| compound | symmetry | theory | enthalpy of formation [eV/atom] |
|---|---|---|---|
| tetragonal LiAg2NbSe4 | P-42m, No. 111 | PBEsol | -0.58 |